Simulation summary

According to hybrid DFT (HSE06), the Sc3In2Te6(010) surface (space group No. 12) (12.3 Å film) has a theoretical band gap of 0.0 eV.
At the DFT (r2SCAN) level, Ni substituting for Ti in CaTi2O4 (space group Cmcm) (1 in 12) shows a density of states within about 0.4 eV of the Fermi level of 0.335 states/eV per atom, a spin polarisation near the Fermi level of 4.51 %, a net spin moment of the cell of 1.974 μB and a largest spin moment on one atom of 1.649 μB.
According to DFT (r2SCAN), the Pd2In3(11-20) surface (space group No. 164) (4.5 Å film) (remark: doubtful) has a density of states within about 0.2 eV of the Fermi level of 0.434 states/eV per atom.
According to SG4, Ta5W3 (space group No. 155) has a density of states within about 0.4 eV of the Fermi level of 0.971 states/eV per atom and an energy of mixing from Ta and W in the Pm-3n structure of 16.08 meV/atom.
At the DFT (PBEsol) level, a neutral vacancy on the Ni sublattice in RuPtNiAl3 (space group No. 99) (24-atom cell, from the pure elements) shows a formation energy of 1.5 eV.
At the DFT (PBEsol) level, a Mn dopant on a vanadium site in MgVGaO4 (space group No. 74) (1 in 4) shows a density of states within about 0.4 eV of the Fermi level of 0.362 states/eV per atom, a spin polarisation near the Fermi level of 92.73 %, a net spin moment of the cell of 9.973 μB and a largest spin moment on one atom of 3.647 μB.
According to DFT (PBEsol), the (100) surface of Rb2NiCl5 (space group I4mm) (10.5 Å film) has a magnetic moment of 0.1 μB/atom.
At the PET-OMAD-S+D3(BJ) (machine-learned potential) level, Cd2ZnS2Te (space group No. 156) shows a bulk modulus of 58 GPa.
At the DFT (r2SCAN) level, the URuB4(010) surface (space group No. 65) (4.7 Å film) shows a density of states within about 0.2 eV of the Fermi level of 0.860 states/eV per atom.
According to hybrid DFT (HSE06), MnCr2SnO6 (space group No. 146) has a theoretical widest gap near the Fermi level of 3.255 eV, a theoretical gap between filled and empty levels of 3.255 eV and a largest spin moment on one atom of 4.550 μB.
At the hybrid DFT (HSE06) level, LuAlF6 (space group No. 225) shows a lattice constant a of 7.900 Å, a density of 4.256 g/cm³, a mean distance to the nearest neighbour of 1.849 Å and a mean distance from F to its nearest neighbour of 1.807 Å.
At the PET-OMat-S (machine-learned potential) level, TiCrN (space group No. 129) shows an elastic constant C44 of 124.4 GPa, a Poisson's ratio (Hill average) of 0.243, a longitudinal speed of sound in a polycrystal of 8.484 km/s, a transverse speed of sound in a polycrystal of 4.943 km/s and an elastic Debye temperature of 746.0 K.
According to DFT (PBEsol), LaRu2Sb2 (space group No. 67) has a density of states within about 0.4 eV of the Fermi level of 0.650 states/eV per atom.
According to SCAN+rVV10, K4InBrCl4 (space group No. 8) (remark: doubtful: it includes the strain energy of another functional's geometry) has a formation energy of -2.0 eV/atom.
According to DFT (PBEsol), La2LuNbO7 (space group Ama2) has a hole mass (harmonic mean over directions) of 1.516 m_e.
According to optB88-vdW, a neutral Mo-on-Al antisite (next to 7 Al, 3 Cu and 2 Mo) in TaMoCuAl8 (space group Cm) (33-atom cell, from the pure elements) (remark: doubtful: it includes the strain energy of another functional's geometry) has a formation energy of 1.0 eV.
According to r2SCAN+SOC, neutral antisite Zn on the In sublattice (2-fold site) in Rh2ZnIn5 (space group No. 84) (32-atom cell) has a density of states within about 0.4 eV of the Fermi level of 0.301 states/eV per atom.
At the DFT (r2SCAN) level, the K3NbO2S2(110) surface (space group No. 42) (6.9 Å film) shows an ionization potential of 5.4 eV.
According to hybrid DFT (HSE06), a neutral H interstitial in Ca6MoO8 (space group No. 225) (30-atom cell) has a density of states within about 0.4 eV of the Fermi level of 0.027 states/eV per atom, a spin polarisation near the Fermi level of 99.97 %, a net spin moment of the cell of 5 μB and a largest spin moment on one atom of 1.756 μB.
According to DFT (PBEsol), GaAl2B2N5 (space group No. 44) has a bulk modulus of 248 GPa.
According to hybrid DFT (HSE06), a neutral Fe vacancy in Fe2ZrO5 (space group Cmcm) (48-atom cell, from the pure elements) (remark: doubtful: it includes the strain energy of another functional's geometry) has a formation energy of 8.0 eV.
According to PET-OMat-S (machine-learned potential), neutral antisite Mg on the In sublattice (6-fold site) in MgCdIn4O8 (space group No. 160) (28-atom cell, from the pure elements) has a formation energy of -0.7 eV.
At the DFT (LDA) level, neutral interstitial Te in Nb3WSeTe7 (space group No. 8) (36-atom cell) shows a density of states within about 0.4 eV of the Fermi level of 0.616 states/eV per atom.
According to hybrid DFT (HSE06), Co4ZnGa3 (space group No. 166) has a theoretical band gap of 0.0 eV.